Relaxed structures from a DFT study of the reaction Al(C2H5)3* → Al(C2H5)2* + C2H5* on Al-terminated Al3Ta(110) precovered with 7.2 CH3 per nm²

They can include metastable forms and reference structures, such as a clean host or a free molecule. Learned potentials proposed many of the starting structures, and made any amorphous part.

A slab (Al66C10H30Ta18), relaxed in rev-vdW-DF2 with the first 48 atoms held:
124
Lattice="10.8783 0 0 -2.7196 12.8247 0 0 0 27.5" pbc="T T F"
Al 1.36 2.138 6
Al 4.079 2.138 6
Al 6.799 2.138 6
Al 9.518 2.138 6
Al -1.36 6.412 6
Al 1.36 6.412 6
Al 4.079 6.412 6
Al 6.799 6.412 6
Al -1.36 10.687 6
Al 1.36 10.687 6
Al 4.079 10.687 6
Al 6.799 10.687 6
Al 0 0 7.36
Ta 2.72 0 7.36
Al 5.439 0 7.36
Ta 8.159 0 7.36
Ta 0 4.275 7.36
Al 2.72 4.275 7.36
Ta 5.439 4.275 7.36
Al 8.159 4.275 7.36
Al 0 8.55 7.36
Ta 2.72 8.55 7.36
Al 5.439 8.55 7.36
Ta 8.159 8.55 7.36
Al 1.36 2.138 8.72
Al 4.079 2.138 8.72
Al 6.799 2.138 8.72
Al 9.518 2.138 8.72
Al -1.36 6.412 8.72
Al 1.36 6.412 8.72
Al 4.079 6.412 8.72
Al 6.799 6.412 8.72
Al -1.36 10.687 8.72
Al 1.36 10.687 8.72
Al 4.079 10.687 8.72
Al 6.799 10.687 8.72
Ta 0 0 10.079
Al 2.72 0 10.079
Ta 5.439 0 10.079
Al 8.159 0 10.079
Al 0 4.275 10.079
Ta 2.72 4.275 10.079
Al 5.439 4.275 10.079
Ta 8.159 4.275 10.079
Ta 0 8.55 10.079
Al 2.72 8.55 10.079
Ta 5.439 8.55 10.079
Al 8.159 8.55 10.079
Al 1.346 2.121 11.367
Al 9.524 2.135 11.356
Al -1.345 6.396 11.45
Al 4.044 6.396 11.437
Al 6.777 10.697 11.389
Al 4.085 2.142 11.452
Al 6.826 2.164 11.451
Al 6.793 6.399 11.454
Al -1.362 10.693 11.463
Al 1.396 10.717 11.457
Al 1.345 6.374 11.593
Al 4.095 10.737 11.618
Ta 2.726 0.024 12.732
Ta -0.031 4.182 12.706
Ta 5.418 4.271 12.711
Ta 8.141 8.542 12.724
Ta 8.231 0.086 12.754
Ta 2.72 8.561 12.76
Al 2.706 4.187 12.891
Al 5.458 8.423 12.902
Al 5.464 0.149 12.964
Al 8.127 4.336 12.953
Al -0.046 8.643 12.962
Al -2.68 12.738 12.956
Al 9.55 2.152 13.938
Al 1.352 2.071 13.999
Al 6.728 10.624 13.964
Al -1.349 6.463 14.123
Al 3.968 6.248 14.171
Al 1.478 10.793 14.202
Al 4.053 2.204 14.319
Al 6.819 2.274 14.289
Al 6.769 6.412 14.297
Al -1.395 10.695 14.296
H 8.024 0.008 14.866
Al 1.573 7.587 14.902
Al 3.899 9.284 14.964
C 5.579 11.765 15.166
H 4.638 11.403 15.602
H 0.04 5.031 15.948
C -0.951 5.503 15.865
H 9.173 4.708 15.964
C 3.362 5.722 16.043
H 6.266 11.961 16.01
H 2.405 5.175 16.075
C 1.808 11.308 16.13
H 2.711 11.931 16.237
C 3.761 2.235 16.311
C 7.139 2.243 16.282
H 4.138 4.98 16.29
C 6.771 6.453 16.311
C -1.631 10.832 16.294
H 0.955 11.951 16.393
H 8.203 2.138 16.557
H 2.753 2.613 16.558
H 8.379 10.244 16.632
H -1.79 11.887 16.578
H 3.829 1.211 16.708
H 6.602 1.399 16.747
H 6.766 3.171 16.743
H 7.096 5.476 16.702
H -1.075 6.206 16.701
H 5.784 6.669 16.741
H 7.474 7.221 16.673
H 4.488 2.862 16.846
H 3.357 6.471 16.846
C 1.023 7.811 16.785
C 4.532 9.214 16.837
H -0.752 10.472 16.849
H 0.059 8.337 16.853
H 5.633 9.214 16.866
H 1.853 10.5 16.873
H 0.942 6.86 17.326
H 1.779 8.423 17.302
H 4.189 8.311 17.361
H 4.179 10.087 17.406
